Relaxed structures from a DFT study of MoO2Br2 adsorbed on Si-terminated Mo3Si(110) precovered with 5.9 I per nm²

They can include metastable forms and reference structures, such as a clean host or a free molecule. Learned potentials proposed many of the starting structures, and made any amorphous part.

A slab (Br2I8Mo49O2Si24), relaxed in rev-vdW-DF2 with the first 32 atoms held:
85
Lattice="11.9807 0 0 -3.9936 11.2955 0 0 0 27.5" pbc="T T F"
Si 5.99 0 6
Si 9.984 1.412 6
Si 1.997 2.824 6
Si 5.99 4.236 6
Si -1.997 5.648 6
Si 1.997 7.06 6
Si 5.99 8.472 6
Si -1.997 9.884 6
Mo 0.499 0.706 6.865
Mo 3.494 0.706 6.865
Mo -0.499 3.53 6.865
Mo 8.486 3.53 6.865
Mo 4.493 6.354 6.865
Mo 7.488 6.354 6.865
Mo 0.499 9.178 6.865
Mo 3.494 9.178 6.865
Mo 7.987 0.706 7.729
Mo 5.99 2.118 7.729
Mo 3.994 3.53 7.729
Mo 1.997 4.942 7.729
Mo 0 6.354 7.729
Mo -1.997 7.766 7.729
Mo 7.987 9.178 7.729
Mo 5.99 10.589 7.729
Mo 1.498 2.118 8.594
Mo 10.483 2.118 8.594
Mo 6.489 4.942 8.594
Mo 9.485 4.942 8.594
Mo 2.496 7.766 8.594
Mo 5.491 7.766 8.594
Mo -1.498 10.589 8.594
Mo 1.498 10.589 8.594
Si 11.974 -0.001 9.44
Si 3.992 1.418 9.439
Si 7.981 2.824 9.44
Si -0.001 4.241 9.439
Si 3.988 5.647 9.439
Si 7.984 7.065 9.439
Si -0.006 8.471 9.439
Si 3.992 9.889 9.439
Mo 9.418 0.627 10.324
Mo 6.542 0.795 10.324
Mo 5.425 3.451 10.326
Mo 2.549 3.618 10.324
Mo 1.433 6.274 10.323
Mo -1.445 6.44 10.323
Mo -2.562 9.099 10.321
Mo 6.541 9.266 10.327
Mo 1.997 0.704 11.123
Mo 0.001 2.118 11.124
Mo 9.983 3.528 11.124
Mo 7.989 4.943 11.123
Mo 5.989 6.35 11.123
Mo 3.995 7.766 11.124
Mo 1.997 9.177 11.123
Mo 0.003 10.591 11.122
Mo 4.385 1.946 12.13
Mo 7.614 2.275 12.128
Mo 0.393 4.769 12.126
Mo 3.619 5.099 12.129
Mo 8.383 7.596 12.122
Mo -0.373 7.92 12.12
Mo 4.385 10.421 12.127
Mo 7.614 10.751 12.129
Si 5.998 0.059 12.697
Si 9.93 1.385 12.698
Si 2.004 2.882 12.697
Si 5.937 4.212 12.699
Si -1.991 5.706 12.699
Si 1.944 7.034 12.696
Si 5.992 8.529 12.699
Si -2.052 9.858 12.691
I 11.228 0.44 14.844
I 3.32 1.974 14.843
I 7.233 3.286 14.837
I -0.674 4.802 14.831
I 3.23 6.093 14.845
I 7.29 7.626 14.823
I -0.742 8.937 14.822
I 3.322 10.447 14.844
O 9.287 6.459 17.33
Br 0.458 7.306 18.207
Br -2.758 9.71 18.216
Mo -1.933 7.461 18.466
O -2.353 6.896 20

A slab (Br2I8Mo49O2Si24), relaxed in rev-vdW-DF2 with the first 32 atoms held:
85
Lattice="11.9807 0 0 -3.9936 11.2955 0 0 0 27.5" pbc="T T F"
Si 5.99 0 6
Si 9.984 1.412 6
Si 1.997 2.824 6
Si 5.99 4.236 6
Si -1.997 5.648 6
Si 1.997 7.06 6
Si 5.99 8.472 6
Si -1.997 9.884 6
Mo 0.499 0.706 6.865
Mo 3.494 0.706 6.865
Mo -0.499 3.53 6.865
Mo 8.486 3.53 6.865
Mo 4.493 6.354 6.865
Mo 7.488 6.354 6.865
Mo 0.499 9.178 6.865
Mo 3.494 9.178 6.865
Mo 7.987 0.706 7.729
Mo 5.99 2.118 7.729
Mo 3.994 3.53 7.729
Mo 1.997 4.942 7.729
Mo 0 6.354 7.729
Mo -1.997 7.766 7.729
Mo 7.987 9.178 7.729
Mo 5.99 10.589 7.729
Mo 1.498 2.118 8.594
Mo 10.483 2.118 8.594
Mo 6.489 4.942 8.594
Mo 9.485 4.942 8.594
Mo 2.496 7.766 8.594
Mo 5.491 7.766 8.594
Mo -1.498 10.589 8.594
Mo 1.498 10.589 8.594
Si 0.012 0.004 9.438
Si 4.009 1.431 9.412
Si 7.978 2.829 9.429
Si -0.005 4.242 9.427
Si 7.997 7.066 9.417
Si 0.002 8.467 9.428
Si 4.008 9.91 9.438
Si 3.991 5.638 9.478
Mo 9.457 0.646 10.347
Mo 6.574 0.781 10.316
Mo -1.445 6.461 10.333
Mo -2.54 9.082 10.331
Mo 6.541 9.258 10.298
Mo 5.423 3.477 10.399
Mo 2.529 3.591 10.354
Mo 1.452 6.281 10.365
Mo 1.997 0.728 11.106
Mo 9.985 3.498 11.12
Mo 8.017 4.95 11.092
Mo 6.013 6.371 11.116
Mo 3.996 7.793 11.098
Mo 2.002 9.204 11.106
Mo 0.003 10.601 11.095
Mo -0.005 2.108 11.162
Mo 4.315 1.894 12.054
Mo 7.673 2.273 12.094
Mo 0.37 4.725 12.05
Mo 8.376 7.555 12.128
Mo 7.565 10.72 12.073
Mo 3.573 5.117 12.185
Mo -0.351 8.004 12.176
Mo 4.389 10.495 12.155
Si 6.033 8.57 12.642
Si 6.065 0.027 12.68
Si 6.1 4.272 12.735
Si -1.995 5.69 12.667
Si 1.971 7.179 12.709
Si -1.978 9.865 12.653
Si 9.966 1.303 12.899
Si 2.003 2.843 12.855
O 4.863 4.707 13.802
O 2.798 6.29 13.862
Mo 4.844 6.824 13.876
Br 7.518 7.064 14.642
I 4.7 0.876 14.703
I 7.537 3.276 14.736
I -0.672 4.827 14.685
I -3.29 10.554 14.723
I 4.185 9.464 14.848
I 0.148 8.345 14.91
I 2.061 2.926 15.46
I 10.2 1.385 15.591
Br 4.679 6.356 16.372

A slab (Br2I8Mo49O2Si24), relaxed in rev-vdW-DF2 with the first 32 atoms held:
85
Lattice="11.9807 0 0 -3.9936 11.2955 0 0 0 27.5" pbc="T T F"
Si 5.99 0 6
Si 9.984 1.412 6
Si 1.997 2.824 6
Si 5.99 4.236 6
Si -1.997 5.648 6
Si 1.997 7.06 6
Si 5.99 8.472 6
Si -1.997 9.884 6
Mo 0.499 0.706 6.865
Mo 3.494 0.706 6.865
Mo -0.499 3.53 6.865
Mo 8.486 3.53 6.865
Mo 4.493 6.354 6.865
Mo 7.488 6.354 6.865
Mo 0.499 9.178 6.865
Mo 3.494 9.178 6.865
Mo 7.987 0.706 7.729
Mo 5.99 2.118 7.729
Mo 3.994 3.53 7.729
Mo 1.997 4.942 7.729
Mo 0 6.354 7.729
Mo -1.997 7.766 7.729
Mo 7.987 9.178 7.729
Mo 5.99 10.589 7.729
Mo 1.498 2.118 8.594
Mo 10.483 2.118 8.594
Mo 6.489 4.942 8.594
Mo 9.485 4.942 8.594
Mo 2.496 7.766 8.594
Mo 5.491 7.766 8.594
Mo -1.498 10.589 8.594
Mo 1.498 10.589 8.594
Si 0.004 0.01 9.438
Si 3.998 1.409 9.428
Si 7.979 2.824 9.427
Si 0.014 4.258 9.413
Si 8.007 7.083 9.437
Si 0.007 8.465 9.429
Si 3.994 9.893 9.417
Si 3.985 5.642 9.479
Mo 9.414 0.637 10.321
Mo 6.569 0.789 10.329
Mo -1.456 6.458 10.317
Mo 6.546 9.255 10.297
Mo 5.436 3.462 10.365
Mo 2.546 3.582 10.358
Mo 1.471 6.271 10.403
Mo -2.546 9.126 10.354
Mo 0.022 2.126 11.103
Mo 9.994 3.533 11.092
Mo 8.013 4.955 11.102
Mo 6.016 6.367 11.099
Mo 4.005 7.794 11.118
Mo 1.994 9.203 11.096
Mo -0.031 10.575 11.123
Mo 1.991 0.698 11.163
Mo 4.331 1.917 12.052
Mo 0.348 4.699 12.056
Mo -0.415 7.984 12.099
Mo 4.338 10.445 12.116
Mo 7.585 10.71 12.074
Mo 7.66 2.325 12.168
Mo 3.645 5.077 12.191
Mo 8.409 7.62 12.161
Si 6.053 8.572 12.647
Si 6.032 0.013 12.669
Si 9.953 1.419 12.655
Si 6.129 4.243 12.701
Si -1.997 5.721 12.679
Si 2.006 7.165 12.739
Si 2.015 2.842 12.856
Si -2.099 9.819 12.898
O 2.862 6.181 13.82
O 5.009 4.702 13.852
Mo 4.876 6.816 13.878
I 11.133 0.496 14.711
I 4.753 0.944 14.689
I -0.756 4.707 14.704
Br 7.504 7.063 14.674
I 0.549 8.165 14.742
I 4.17 9.484 14.814
I 7.804 2.904 14.904
I 2.102 2.953 15.462
I -2.147 9.995 15.589
Br 4.63 6.404 16.378

A slab (Br2I8Mo49O2Si24), relaxed in rev-vdW-DF2 with the first 32 atoms held:
85
Lattice="11.9807 0 0 -3.9936 11.2955 0 0 0 27.5" pbc="T T F"
Si 5.99 0 6
Si 9.984 1.412 6
Si 1.997 2.824 6
Si 5.99 4.236 6
Si -1.997 5.648 6
Si 1.997 7.06 6
Si 5.99 8.472 6
Si -1.997 9.884 6
Mo 0.499 0.706 6.865
Mo 3.494 0.706 6.865
Mo -0.499 3.53 6.865
Mo 8.486 3.53 6.865
Mo 4.493 6.354 6.865
Mo 7.488 6.354 6.865
Mo 0.499 9.178 6.865
Mo 3.494 9.178 6.865
Mo 7.987 0.706 7.729
Mo 5.99 2.118 7.729
Mo 3.994 3.53 7.729
Mo 1.997 4.942 7.729
Mo 0 6.354 7.729
Mo -1.997 7.766 7.729
Mo 7.987 9.178 7.729
Mo 5.99 10.589 7.729
Mo 1.498 2.118 8.594
Mo 10.483 2.118 8.594
Mo 6.489 4.942 8.594
Mo 9.485 4.942 8.594
Mo 2.496 7.766 8.594
Mo 5.491 7.766 8.594
Mo -1.498 10.589 8.594
Mo 1.498 10.589 8.594
Si 11.974 -0.001 9.439
Si 3.992 1.418 9.439
Si 7.981 2.823 9.439
Si -0.001 4.241 9.439
Si 3.987 5.647 9.439
Si 7.985 7.066 9.439
Si -0.006 8.472 9.439
Si 3.992 9.889 9.439
Mo 9.42 0.627 10.324
Mo 6.543 0.794 10.327
Mo 5.426 3.451 10.325
Mo 2.548 3.619 10.327
Mo 1.432 6.275 10.323
Mo -1.446 6.441 10.322
Mo -2.562 9.098 10.325
Mo 6.542 9.266 10.324
Mo 1.995 0.703 11.122
Mo 0 2.118 11.124
Mo 9.983 3.527 11.123
Mo 7.989 4.942 11.124
Mo 5.991 6.353 11.124
Mo 3.996 7.767 11.123
Mo 1.997 9.176 11.123
Mo 0.002 10.591 11.123
Mo 4.388 1.948 12.121
Mo 7.614 2.276 12.128
Mo 0.39 4.774 12.124
Mo 3.622 5.104 12.127
Mo 8.379 7.594 12.128
Mo -0.374 7.922 12.121
Mo 4.387 10.417 12.127
Mo 7.613 10.747 12.129
Si 5.994 0.057 12.701
Si 9.931 1.384 12.698
Si 1.994 2.88 12.696
Si 5.939 4.213 12.698
Si -1.99 5.705 12.696
Si 1.943 7.036 12.696
Si 5.998 8.531 12.698
Si -2.049 9.859 12.695
I 11.232 0.443 14.845
I 3.293 2.005 14.821
I 7.208 3.259 14.84
I -0.674 4.8 14.839
I 3.23 6.106 14.837
I 7.32 7.625 14.842
I -0.754 8.909 14.825
I 3.316 10.445 14.83
O 5.154 0.706 17.311
O 1.037 9.344 17.969
Br -1.935 10.954 18.106
Mo 0.458 10.883 18.375
Br 5.074 0.125 20.636

A slab (Br2I8Mo49O2Si24), relaxed in rev-vdW-DF2 with the first 32 atoms held:
85
Lattice="11.9807 0 0 -3.9936 11.2955 0 0 0 27.5" pbc="T T F"
Si 5.99 0 6
Si 9.984 1.412 6
Si 1.997 2.824 6
Si 5.99 4.236 6
Si -1.997 5.648 6
Si 1.997 7.06 6
Si 5.99 8.472 6
Si -1.997 9.884 6
Mo 0.499 0.706 6.865
Mo 3.494 0.706 6.865
Mo -0.499 3.53 6.865
Mo 8.486 3.53 6.865
Mo 4.493 6.354 6.865
Mo 7.488 6.354 6.865
Mo 0.499 9.178 6.865
Mo 3.494 9.178 6.865
Mo 7.987 0.706 7.729
Mo 5.99 2.118 7.729
Mo 3.994 3.53 7.729
Mo 1.997 4.942 7.729
Mo 0 6.354 7.729
Mo -1.997 7.766 7.729
Mo 7.987 9.178 7.729
Mo 5.99 10.589 7.729
Mo 1.498 2.118 8.594
Mo 10.483 2.118 8.594
Mo 6.489 4.942 8.594
Mo 9.485 4.942 8.594
Mo 2.496 7.766 8.594
Mo 5.491 7.766 8.594
Mo -1.498 10.589 8.594
Mo 1.498 10.589 8.594
Si 11.975 0 9.439
Si 3.992 1.418 9.439
Si 7.981 2.824 9.439
Si -0.002 4.242 9.439
Si 3.988 5.648 9.44
Si 7.986 7.065 9.44
Si -0.006 8.471 9.44
Si 3.992 9.89 9.439
Mo 9.418 0.626 10.326
Mo 6.541 0.794 10.323
Mo 5.426 3.452 10.324
Mo 2.549 3.619 10.324
Mo 1.431 6.275 10.324
Mo -1.445 6.442 10.326
Mo -2.561 9.098 10.324
Mo 6.542 9.265 10.323
Mo 1.997 0.704 11.123
Mo 0.003 2.12 11.122
Mo 9.984 3.529 11.123
Mo 7.989 4.944 11.124
Mo 5.99 6.352 11.124
Mo 3.995 7.766 11.124
Mo 1.996 9.175 11.124
Mo 0.001 10.589 11.124
Mo 4.386 1.946 12.125
Mo 7.612 2.276 12.124
Mo 0.394 4.771 12.128
Mo 3.619 5.098 12.128
Mo 8.38 7.597 12.128
Mo -0.373 7.924 12.13
Mo 4.383 10.415 12.127
Mo 7.614 10.746 12.121
Si 5.996 0.058 12.696
Si 9.93 1.393 12.693
Si 2.005 2.882 12.696
Si 5.938 4.211 12.698
Si -1.992 5.706 12.698
Si 1.944 7.032 12.696
Si 5.997 8.529 12.697
Si -2.051 9.858 12.698
I 11.201 0.453 14.819
I 3.336 1.965 14.833
I 7.232 3.275 14.837
I -0.69 4.797 14.836
I 3.244 6.095 14.842
I 7.317 7.634 14.843
I -0.753 8.918 14.846
I 3.317 10.455 14.839
O 10.92 2.153 17.86
Br 1.747 3.99 18.041
Br 1.546 0.026 18.069
Mo 0.429 2.077 18.662
O 0.125 2.102 20.323

A slab (I8Mo48Si24), relaxed in rev-vdW-DF2 with the first 32 atoms held:
80
Lattice="11.9807 0 0 -3.9936 11.2955 0 0 0 27.5" pbc="T T F"
Si 5.99 0 6
Si 9.984 1.412 6
Si 1.997 2.824 6
Si 5.99 4.236 6
Si -1.997 5.648 6
Si 1.997 7.06 6
Si 5.99 8.472 6
Si -1.997 9.884 6
Mo 0.499 0.706 6.865
Mo 3.494 0.706 6.865
Mo -0.499 3.53 6.865
Mo 8.486 3.53 6.865
Mo 4.493 6.354 6.865
Mo 7.488 6.354 6.865
Mo 0.499 9.178 6.865
Mo 3.494 9.178 6.865
Mo 7.987 0.706 7.729
Mo 5.99 2.118 7.729
Mo 3.994 3.53 7.729
Mo 1.997 4.942 7.729
Mo 0 6.354 7.729
Mo -1.997 7.766 7.729
Mo 7.987 9.178 7.729
Mo 5.99 10.589 7.729
Mo 1.498 2.118 8.594
Mo 10.483 2.118 8.594
Mo 6.489 4.942 8.594
Mo 9.485 4.942 8.594
Mo 2.496 7.766 8.594
Mo 5.491 7.766 8.594
Mo -1.498 10.589 8.594
Mo 1.498 10.589 8.594
Si 0.012 0.009 9.446
Si 3.997 1.42 9.429
Si 7.996 2.828 9.437
Si 3.99 5.631 9.444
Si 7.982 7.055 9.434
Si -0.008 8.469 9.419
Si -0.021 4.226 9.452
Si 4.011 9.898 9.454
Mo 6.573 0.782 10.321
Mo 5.447 3.458 10.311
Mo 2.53 3.585 10.349
Mo 1.425 6.274 10.294
Mo -1.456 6.443 10.335
Mo -2.558 9.079 10.334
Mo 6.555 9.251 10.307
Mo 9.453 0.638 10.355
Mo 1.994 0.727 11.145
Mo 9.982 3.512 11.138
Mo 8.002 4.965 11.134
Mo 3.963 7.735 11.103
Mo 2.002 9.168 11.104
Mo 0.029 10.61 11.077
Mo -0.013 2.112 11.186
Mo 5.996 6.347 11.152
Mo 4.379 2.024 12.064
Mo 7.632 2.295 12.089
Mo 0.452 4.804 12.09
Mo 3.517 4.983 12.107
Mo -0.36 7.962 12.093
Mo 4.397 10.446 12.129
Mo 7.564 10.671 12.078
Mo 8.383 7.7 12.215
Si -1.909 9.906 12.611
Si 6.093 0.003 12.675
Si 5.906 4.211 12.711
Si -2.031 5.751 12.699
Si 1.986 6.972 12.697
Si 5.942 8.448 12.659
Si 9.944 1.335 12.865
Si 2.031 2.867 12.896
I 4.72 0.8 14.692
I -0.743 4.809 14.705
I 8.463 9.322 14.662
I 7.352 3.475 14.761
I 0.669 8.18 14.783
I 4.603 9.156 14.809
I 10.181 1.305 15.446
I 1.877 2.574 15.492
